| crystal | case | method | isotropic part of the nitrogen-14 hyperfine tensor [MHz] | ¹⁴N anisotropic hyperfine constant b (A∥ = a + 2b) [MHz] | ¹⁴N NQCC [MHz] | EFG asymmetry parameter η | spin density integrated over the atom's Voronoi cell [electrons] | local s-channel spin population (PAW-sphere projection) [electrons] |
|---|---|---|---|---|---|---|---|---|
| wurtzite GaN | complex of a nitrogen vacancy defect and a substitutional iron impurity at the gallium site (Vac_N–Fe_Ga), charge +1, spin 5/2, about Cs symmetry, nucleus: N with 1 Fe at 1.94 Å and 3 Ga at 1.95 to 1.96 Å, 1.94 Å from the atom with the most spin | DFT-HSE06 | 4.74 | 0.85 | -0.56 | 0.42 | 0.175 | 0.009 |